DFT results

DFT-PBEsol predicts that the (101) surface of Cs2IrCl4Br2 (I4/mmm) (11.9 Å film) has a surface energy of 0.08 J/m2.
DFT-PBEsol predicts that a (100) slab of tetragonal BaSrBiF2 (#107) (film thickness 8.2 Å) has a surface energy of 0.60 J/m2.